First-principles data

We ran r2SCAN with semicore states on a Zn atom (bonded to 4 O at 1.90 to 2.06 Å) in amorphous InGaZnO$_4$ with a low mass density of 5.53 g cm⁻³ (undefected host, quenched structure no. 2) (remark: such values missed their lab check; a learned potential made the glass) and found that its ⁶⁷Zn quadrupole coupling constant (C_Q) is -26.5 MHz.